Simulation summary

rev-vdW-DF2 gives neutral antisite molybdenum on the tungsten sublattice in ReMoW2S8 (space group Imm2, no. 44) (relative to the pure elements, supercell of 24 atoms) (remark: doubtful: it includes the strain energy of another functional's geometry) a formation energy of -0.15 eV.

HISS predicts that the Co3Fe (11-20) surface (space group R-3m, no. 166) (3.7 Å thick layer) has a net spin moment of 2.25 μB per atom.

HSE12 predicts that the HgNaSe (010) surface (space group C2/m, no. 12) (10.7 Å thick layer) has an electron affinity (EA) of 2.64 eV.

HSE06+D3(BJ) predicts that a mercury-for-gallium substitution (site 1 of 3) in monoclinic gallium(II) telluride (1/18 substitution) has a net spin magnetisation per cell of 1 Bohr magnetons and a maximum spin magnetic moment on a single atom of 0.220 Bohr magnetons.